We ran PBE+D3(BJ) on NbW2MoS8 (space group Imm2) (-1.5% uniaxial strain along [001]) and found that its distance from tungsten to the furthest atom in its first coordination sphere is 2.414 Å and its average lateral strain is 0.262 %.
When NbWS₄ (space group P-6m2) (+1.6% equibiaxial strain in (0001)) is calculated with GFN1-xTB (tight binding), the theoretical E_g is 0.00 eV.